Computed values

Formula  Space group  System  Theory  Remark  DOS near E$_{F}$ (about ±0.2 eV) [states/eV per atom]
Mo2VS3Se3  Cm  -  r²SCAN+D3(BJ)  -  0.372
W2IrPt  P4/mmm  (110) surface, 3.9 Å film  DFT-HSE06  doubtful  0.404
Y2ScZr3N6  C2/m  (010) surface, 4.9 Å film  DFT-PBEsol  -  0.521
tetragonal Co$_{2}$MoTi$_{3}$  P4/mmm, #123  -  HISS  -  0.567